DFT results

With DFT (PBEsol), we obtain for Si substituting for N (site 2 of 4) in ScAl3N4 (Pm) (25% Si) a lattice constant a of 5.805 Å, a lattice constant b of 3.174 Å, a lattice constant c of 5.892 Å, a mean distance from the doped site to its 4 nearest neighbours of 2.434 Å and a change in volume per atom of 18.96 %.
With r2SCAN meta-GGA, we obtain for the (010) surface of TiGeO4 (Cmmm) (13.0 Å film) an ionization energy of 8.11 eV.
Calculations on a neutral Ga vacancy (next to 1 Ga and 3 S) in a sheet of Ga2SeS (36-atom cell) with DFT (PBEsol) (remark: doubtful) yield a work function of 5.99 eV.
With DFT-LDA, we obtain for the (100) face of CoFeNi (Imm2, No. 44) (thickness t = 4.8 Å) (remark: doubtful) a net moment of 1.66 μB/atom.
With DFT (PBEsol), we obtain for the (110) surface of L10 NiFe (P4/mmm) (8.7 Å film) a density of states within about 0.2 eV of the Fermi level of 0.875 states/eV per atom, a spin polarisation near the Fermi level of -58.30 % and a largest spin moment on one atom of 2.903 μB.
Calculations on Se at the P position in MoP (P-6m2, No. 187) (1-in-18 doping, with +2% equibiaxial strain parallel to (0001)) with DFT (PBE) yield a substitution energy of 1.40 eV.
With DFT-LDA, we obtain for an atomically thin sheet of BiSbTe<sub>3</sub> (R3m, No. 160) (1 monolayer) a hole mass (harmonic mean over directions) of 0.339 m_e.
Calculations on MgS<sub>5</sub>Zn<sub>4</sub> (R3m, No. 160) with DFT (PBE) yield a bulk modulus of 73 GPa.
Calculations on a neutral S vacancy defect in SSeZn<sub>2</sub> (R3m, No. 160) (28 atoms/cell) with DFT (PBEsol) yield a mean outward shift of the defect site's first shell of neighbours of -0.094 Å and a largest shift of a host atom of 0.710 Å.
Calculations on the (11-20) face of AsGaInP (P3m1, No. 156) (thickness t = 6.1 Å) with PW91 yield an ionization energy of 5.34 eV.
With AM05, we obtain for the (100) face of Al<sub>2</sub>N<sub>3</sub>Y (P2<sub>1</sub>/m, No. 11) (thickness t = 16.7 Å) an electron affinity of 2.25 eV.
Calculations on the (101) face of tetragonal InTe (thickness t = 5.5 Å) with DFT (PBE) yield a surface energy of 0.10 J/m2.
Calculations on the (110) surface of Fe3Al (Fm-3m) (8.1 Å film) with WC yield a net moment of 1.66 μB/atom.
With DFT (PBEsol), we obtain for the (100) surface of HfNi2Si2 (I4/mmm) (7.4 Å film) a density of states within about 0.2 eV of the Fermi level of 0.820 states/eV per atom.
With DFT (PBEsol), we obtain for a neutral Hf vacancy defect in Co<sub>2</sub>HfSi<sub>2</sub> (I4/mmm, No. 139) (biaxially strained by -1.5% in the (001) plane (ordered-cell indices), supercell of 25 atoms, chemical potentials of the pure elements) (remark: doubtful: it includes the strain energy of another functional's geometry) a defect formation energy of 4.40 eV.
With DFT (PBE), we obtain for the (001) surface of Ta2Mo (Fmmm) (13.6 Å film) a density of states within about 0.2 eV of the Fermi level of 0.984 states/eV per atom.
Calculations on Hg substituting for Ga (site 2 of 2) in GaAl2N3 (Cm) (1 in 6) with r2SCAN meta-GGA yield a net spin moment of the cell of 1 μB and a largest spin moment on one atom of 0.181 μB.
Calculations on the (010) face of orthorhombic CV<sub>2</sub> (thickness t = 8.6 Å) with DFT (PBE) yield a surface energy of 3.34 J/m2.
Calculations on C<sub>3</sub>Hf<sub>2</sub>NTi<sub>2</sub> (R3m, No. 160) with PET-OMAD-S (machine-learned potential) yield an energy of formation of -1.22 eV/atom.
Calculations on a thin (0001)-oriented layer of O<sub>3</sub>Y<sub>2</sub> (ca. 10 Å thick, outermost yttrium exchanged for gallium) with WC yield an ionization energy of 6.50 eV.
With DFT-LDA, we obtain for an atomically thin sheet of CrS<sub>2</sub>SiTe (remark: not the ground state) a largest spin moment on one atom of 3.357 μB.
With DFT-LDA, we obtain for CrMnSb<sub>2</sub> (Pnnm, No. 58) a density of states within about 0.4 eV of the Fermi level of 0.548 states/eV per atom, a spin polarisation near the Fermi level of 15.05 % and a largest spin moment on one atom of 3.848 μB.
With DFT (PBEsol), we obtain for the (010) face of AuPdSn<sub>8</sub> (C222, No. 21) (thickness t = 5.8 Å) a mean distance to the nearest neighbour of 2.750 Å, a distance between the film's outermost nuclei of 2.753 Å and a shortest distance between two atoms of 2.740 Å.
With DFT (PBEsol), we obtain for a neutral Th vacancy defect in Ge<sub>2</sub>Ru<sub>2</sub>Th (I4/mmm, No. 139) (25 atoms/cell) a density of states within about 0.4 eV of the Fermi level of 0.559 states/eV per atom.